First-principles data

formula  symmetry  case  functional  result
hexagonal PdNiP  P-62m  -  HSE06  density of states N(E) averaged over approximately EF ± 0.4 eV 0.333 states/eV per atom
triclinic TiW4  P-1  -  EAM (force field)  mean atomic volume 16.2 A^3/atom
orthorhombic Sc4CuRuAg4  Cmmm  -  GGA-PBEsol  bulk elastic modulus 113 GPa
rutile SnO2  P42/mnm  (110) plane strained biaxially by -3%  r²SCAN  out-of-plane strain normal to (110) 1.209 %
cubic NbIr3  Pm-3m  (001) plane strained biaxially by +2.25%  SevenNet-l3i5 (machine-learned potential)  lowest q = 0 optical phonon frequency ν_opt (minus sign if imaginary) 73.66 cm^-1
orthorhombic MnCoRuSn  Pmmm  -  HSE06  net magnetization 1.32 Bohr magnetons per atom
cubic V2MoFe  Fm-3m  -  revTPSS  density of states N(E) averaged over approximately EF ± 0.2 eV 0.486 states/eV per atom
Ga2TaAsO8  Cmmm  -1.2% biaxial strain in the (010) plane  EV93  computed smallest direct gap 1.852 eV